AuAlO2 (Pna21) was studied in r2SCAN, where its formation energy equals -1.79 eV/atom. InAuSn (I4/mmm) was studied in r2SCAN, where its formation energy equals -0.03 eV/atom. CuSiNS (P6<sub>3</sub>mc) was studied in PBEsol, where its formation energy equals 0.49 eV/atom. Within r2SCAN, Ag<sub>4</sub>Pb<sub>2</sub>S<sub>2</sub>Te<sub>3</sub>Se (P1) is found to have a formation energy of -0.13 eV/atom. TiCuZnGe (Pmmm) was studied in RPA@r2SCAN, where its formation energy equals -0.31 eV/atom. Within SOGGA, cubic MgZrF<sub>6</sub> is found to have a formation energy of -3.65 eV/atom. MoWGe2Si2 (Cmmm) was studied in r2SCAN, where its formation energy equals -0.16 eV/atom. KIn<sub>2</sub> (Imma) was studied in PBEsol, where its formation energy equals -0.16 eV/atom.